Computed values

Formula & Symmetry & System & Functional & Remark & Result \\
\hline
Li$_{2}$NbVS$_{4}$ & P$\bar{6}$m2 & - & DFT-LDA & - & calculated band-gap energy 0.32 eV \\
K$_{2}$S$_{5}$ & C2/m & - & DFT-LDA & - & speed of sound (shear waves, polycrystal) 2.557 km/s; Debye temperature Θ$_{D}$ from the average sound velocity 300.1 K \\
Mn3SnN & Cmcm & - & GGA-PBEsol & - & D$_{calc}$ 8.179 g cm⁻³; avg. NN distance r$_{NN}$ 2.064 Å; unit cell dimension a 2.980 Å; b-axis length 10.51 Å; c 7.717 Å; average nearest-neighbor distance at the 2-coordinate Mn site 1.935 Å \\
NdAgIn3 & I4mm & - & PET-OMat-S (machine-learned potential) & without LO-TO splitting & top zone-centre optical mode 195 cm-1 \\
Mn$_{3}$PbGe$_{2}$ & P6/mmm & - & GGA-PBEsol & - & lowest zone-centre optic mode frequency (negative when imaginary) 76.78 cm-1 \\
C14H8Se2 & Pbca & - & r2SCAN+D3(BJ) & - & conduction-band effective mass 2.53 mₑ \\
Ga$_{5}$N$_{2}$P$_{2}$Sb & R3m & - & SevenNet-0 (machine-learned potential) & - & lowest zone-centre optic mode frequency (negative when imaginary) 27.31 cm-1 \\
PdPbI$_{6}$ & R$\bar{3}$m & +1.5% biaxial strain in the (0001) plane & GGA-PBEsol & - & E$_{strained}$ − E$_{unstrained}$ 1.145 meV per atom; ⟨σ$_{∥}$⟩ (tension positive) 0.288 GPa \\
PbZn$_{2}$Se$_{2}$Te & Immm & - & DFT-LDA & - & DOS within ~0.2 eV of E$_{F}$ 0.221 states/eV per atom \\
TaNbI$_{6}$Br$_{2}$ & C2 & +1.5% uniaxial strain along [010] & r2SCAN+D3(BJ) & - & E$_{strained}$ − E$_{unstrained}$ 1.614 meV per atom; longitudinal stress in uniaxial tension (+) or compression (−) 0.977 GPa \\
Mg$_{6}$TiSe$_{8}$ & Fm$\bar{3}$m & - & TM & - & mean atomic volume 21.0 A^3/atom \\
In$_{4}$Ga$_{2}$N$_{3}$As$_{3}$ & P3m1 & - & r2SCAN meta-GGA & - & ΔE$_{f}$ -0.02 eV/atom \\
Sc$_{3}$HfCd$_{4}$ & P4/mmm & - & MACE-MPA-0 (machine-learned potential) & - & ΔE$_{f}$ -0.20 eV/atom \\
InBi & P4/nmm & +0.8% biaxial strain in the (110) plane & mBEEF & - & E$_{strained}$ − E$_{unstrained}$ 0.501 meV per atom; ⟨σ$_{∥}$⟩ (tension positive) 0.342 GPa \\
ScHfNO$_{2}$ & I2$_{1}$2$_{1}$2$_{1}$ & +1% biaxial strain in the (001) plane & sX-LDA & - & calculated direct band gap 3.517 eV \\
ScTaMoIr & F$\bar{4}$3m & on the lattice of TiTaMoIr & PBEsol+DMFT & - & largest paramagnetic-state d-shell local moment at long times 0.186 μ_B; maximum instantaneous local moment of a d shell 1.692 μ_B; quasiparticle mass enhancement 1.090 \\